First-principles data

the calcium tin oxide Ca2Sn3O8 (C2/m) was studied in DFT-r2SCAN, where its volume per atom equals 12.6 Å³/atom. CsGaSb4 (Pnma) (temperature: 600, bands: hse06, carriers: electrons, doping: 19) was studied in strained cells' levels (r²SCAN, without spin-orbit coupling), where its electron deformation potential equals 3.8 eV. the zinc tin technetium nitride ZnSnTcN3 (C222) was studied in DFT-r2SCAN, where its formation enthalpy equals 0.17 eV atom⁻¹. B3 Cu1 S3 Se1 (Immm) was studied in DFT-HSE06, where its computed Eg^dir equals 1.87 eV. Within DFT-r2SCAN, B2 MgRh is found to have a formation enthalpy of -0.47 eV atom⁻¹. Within Boltzmann equation in the hybrid HSE06, with Au's mass set to 63.5, the gold gallium oxide AuGaO2 (P6_3/mmc) (temperature: 300, mass of: Au, mass: 63.5) is found to have an average lattice thermal conductivity at 300 K from the Boltzmann transport equation (HSE06, mass of one element changed) of 25.40 W/(m K), a largest principal value of the HSE06 BTE lattice thermal conductivity tensor at 300 K after mass substitution on one element of 32.33 W/(m K), a phonon thermal conductivity κph in the lowest-κ direction at 300 K, from the Boltzmann equation with the HSE06 hybrid functional and a modified mass for one element of 21.94 W/(m K), a phonon thermal conductivity anisotropy (highest/lowest direction) at 300 K from the Boltzmann equation in HSE06, with mass substitution on one element of 1.47, a HSE06-BTE mean phonon thermal conductivity κph at 300 K with no isotope disorder and the mass of one element substituted of 25.61 W/(m K) and a mean frequency-normalised phonon broadening at 300 K from HSE06 Boltzmann transport with one element's atomic mass artificially changed of 1.56 %. Within DFT-r2SCAN, Al1 Ge1 O6 Si1 Tl1 (I4_1/a) is found to have a volume per atom of 15.8 Å³/atom. F5 N1 O1 Zn2 (P31m) was studied in HSE06+D3, where its formation enthalpy equals -1.69 eV atom⁻¹. Within HSE06+D3, B3 BeTe is found to have an ε(0) of 7.8. Within DFT-r2SCAN, MnCo2Ga4 intermetallic (P4/mmm) is found to have a rigidity modulus of 66 GPa and a tensile modulus of 165 GPa. the silver copper oxide AgCu3O4 (P4_2/m) was studied in r²SCAN+U, where its formation enthalpy equals -0.62 eV atom⁻¹. Ag2 Ge1 Hg1 Te4 (I-4) was studied in r²SCAN+rVV10, where its rigidity modulus equals 14 GPa and its tensile modulus equals 37 GPa. Within DFT-r2SCAN, the gadolinium tungsten oxide Gd2W3O12 (Ia-3d) is found to have a formation enthalpy of -2.77 eV atom⁻¹. Measurements on Gd2W3O12 (C2/c) find a formation enthalpy of -4607 kJ/mol, or -2.809 eV/atom (298 K). Within DFT-PBEsol, the (001) surface of romarchite (SnO) is found to have an E_surf of 0.18 J/m². As5 Br4 Ga5 H5 I1 (Cm) was studied in r²SCAN+rVV10 with independent particles and HSE06's gap, at long wavelengths, where its zero-frequency birefringence at the independent-particle level equals 0.248. C2 N7 Na5 (I4/mmm) was studied in r²SCAN, of the electrons alone, at long wavelengths, where its n_max − n_min equals 0.030 and its index of refraction (n) equals 1.641. The (001) surface of sodium actinium sulfide NaAcS2 (I4_1/amd) was studied in r²SCAN+rVV10, where its E_vac − E_VBM equals 4.67 eV. Within DFT-r2SCAN, Ni3ZnN (Pm-3m) is found to have an electrical resistivity due to phonon scattering at 300 K in the direction of highest conductivity, calculated with r²SCAN of 58.75 uOhm cm, a maximum-to-minimum directional resistivity ratio from the r²SCAN functional of 1.00, a phonon-limited resistivity at 77 K from the Ziman formula (r2SCAN) of 10.51 uOhm cm, a temperature coefficient of resistivity (TCR) due to electron-phonon scattering at 300 K, calculated with r2SCAN of 0.363 % per K, a Drude relaxation time at 300 K (r2SCAN) of 6.0 fs and a Drude plasma frequency calculated with r2SCAN of 3.73 eV. C3 Nb4 Si1 (P6_3/mmc) (spin-orbit: if heavy) was studied in r²SCAN with the coupling to phonons, where its Sommerfeld coefficient γ (r2SCAN, SOC-corrected where applicable) equals 14.46 mJ/(mol K²). Within DFT-r2SCAN, the calcium osmium nitride Ca3OsN3 (Cmcm) is found to have a rigidity modulus of 60 GPa and a tensile modulus of 149 GPa. Br2 H2 Mg1 Si2 (R-3m) was studied in r²SCAN+rVV10, where its volume per atom equals 20.9 Å³/atom. Within r²SCAN+rVV10, H1 O2 Sc4 (P-42m) is found to have a highest Sc-45 NQR transition frequency of 10.56 MHz. Within DFT-r2SCAN, the lutetium iridium silicide LuIr3Si7 (R-3c) is found to have a ρ of 9.54 g/cm³, an E_hull (compound itself excluded from the hull) of -48 meV atom⁻¹, a cohesive energy per atom of 6.05 eV atom⁻¹ and a DOS at EF of 0.02 per eV per atom. the potassium magnesium telluride K2Mg3Te4 (Pm) was studied in r²SCAN+rVV10, where its formation enthalpy equals -1.15 eV atom⁻¹. Within DFT-r2SCAN, Mg8Ti4O7N5 (C2/m) is found to have a ΔR between polarizations at 555 nm of 31 points. F1 Hf1 Rb2 Te2 (P-3m1) was studied in r²SCAN+rVV10, where its incompressibility equals 37 GPa. Within r²SCAN+U, the zinc nickel oxide Zn3Ni13O16 (Pm-3n) is found to have a largest local moment of 1.67 μB, a magnetization of 0.00 T and an energetic preference for ferromagnetism over the lowest-lying alternative ordering of -93 meV per magnetic atom. the magnesium cadmium chloride Mg2CdCl6 (C2/m) (temperature: 300) was studied in r²SCAN+rVV10, where its phonon thermal conductivity κph in the direction where it is highest, from the Boltzmann equation with r2SCAN at 300 K equals 3.61 W/(m K), its isotope-pure κph at T = 300 K, averaged over directions (BTE, r2SCAN) equals 2.62 W/(m K), its relative weight of four-phonon processes in the scattering of heat-conducting phonons at 300 K (r2SCAN Boltzmann transport) equals 7.7 %, its cutoff MFP giving half of the total lattice thermal conductivity at 300 K by the BTE with the r2SCAN meta-GGA equals 29.0 nm, its BTE-calculated LTC along the a axis at 300 K using r2SCAN equals 3.61 W/(m K) and its lattice thermal conductivity along the b axis at 300 K (BTE, r2SCAN) equals 3.38 W/(m K). the cesium titanium telluride CsTi3Te3 (P6_3/m) was studied in r²SCAN+rVV10, where its plasma energy along the a direction equals 0.53 eV, its ħω_p,b equals 0.53 eV, its plasma frequency along the c axis equals 1.91 eV, its maximum plasma frequency equals 1.91 eV and its plasma frequency anisotropy ωp,max/ωp,mid equals 3.6. the cesium silver niobium telluride Cs2AgNbTe4 (P-1) was studied in r²SCAN+rVV10, where its rigidity modulus equals 8 GPa and its tensile modulus equals 21 GPa. the calcium nitride Ca3N2 (C2/m) (temperature: 300) was studied in DFT-HSE06, where its maximum directional lattice thermal conductivity κ_lat at T = 300 K (BTE with HSE06 force constants) equals 3.41 W/(m K), its mean phonon thermal conductivity κph at 300 K for isotopically pure material (Boltzmann transport, HSE06) equals 2.87 W/(m K), its 4ph share of the total scattering rate of heat-carrying phonons at 300 K (HSE06 phonon BTE) equals 14.2 %, its κ-weighted median phonon MFP (HSE06, BTE, 300 K) equals 4.6 nm, its lattice thermal conductivity κa at 300 K (Boltzmann transport, HSE06 hybrid functional) equals 2.92 W/(m K) and its BTE-calculated LTC along the b axis at 300 K using HSE06 equals 3.41 W/(m K). Rb2TiMo3O12 (C2) was studied in DFT-r2SCAN, where its magnetization M equals 0.00 Bohr magnetons per atom.